First-principles data

With PBEsol+DMFT, we obtain for MoTaCN in No. 25 a max. long-lived d moment (PM state) of 0.000 μ_B, a maximum equal-time d-shell moment of 1.684 μ_B and a quasiparticle mass enhancement 1/Z of 1.043. With optB86b-vdW, we obtain for NiPtV in No. 187 a cell volume per atom of 13.0 Å³ per atom. Calculations on SnAlSe$_{3}$ in No. 162 with r²SCAN+rVV10 (remark: doubtful) yield an orientationally averaged effective hole mass (harmonic average) of 0.726 m_e. With SCAN+rVV10, we obtain for AgKF$_{6}$ in No. 166 (at 6 GPa) a calculated direct band gap of 1.745 eV.